With r2SCAN+U, we obtain for tetragonal KSr<sub>2</sub>LaFe<sub>2</sub>Os<sub>2</sub>O<sub>12</sub> (P4/mmm) a net magnetic moment μ of 0.00 μB/atom.
With DFT-r2SCAN, we obtain for orthorhombic Rb<sub>2</sub>AgO(NO<sub>3</sub>) (Pca2<sub>1</sub>) a calculated electronic band gap of 1.03 eV.